Simulation summary

HCOOH adsorbed on the (110) face of molybdenum with an existing adlayer of 2.3 acac/nm², 1.75 nm² cell, acac: acetylacetonate
functional: rev-vdW-DF2
remark: the layer has a lower arrangement that the search missed
sum of net atomic Bader charges over the adsorbate: -0.91 e
adsorption-induced work function change: -0.02 eV
harmonic ν_max of the adsorbate: 3471 1/cm

Ir(cyclo[CH2CHCHCHCHCH])(EtCp) adsorbed on Ir(100)
functional: rev-vdW-DF2
remark: an adsorbate's ring lies on the surface, and has nearly left its metal
sum of net atomic Bader charges over the adsorbate: -0.18 e
adsorption-induced work function change at a coverage of one adsorbate per 1.86 nm²: -1.21 eV
harmonic ν_max of the adsorbate: 3045 1/cm